With PBEsol ΔSCF on r²SCAN+rVV10 geometries, we obtain for a surface Ge atom (bonded to 3 Ge, and to Si of the adsorbate; 0.5 Å below the adsorbate-free surface's top heavy atom) beside the adsorbed product of the step SiH(NMe2)3 → SiH(NMe2)2* + NMe2* on pristine p(2×2)-reconstructed Ge(100) with buckled dimers (coverage 0.78 per nm²) (remark: its lab check passed, but had no case like this; a 3p hole stands in for the 3d one; the product may have lower forms) a core-level Ge 3d5/2 binding energy (from the vacuum level of the adsorbate-free surface, calibrated to one measured line) of 33.90 eV and a core-level Ge 3d5/2 binding-energy shift (relative to the substrate's own line) of 0.08 eV.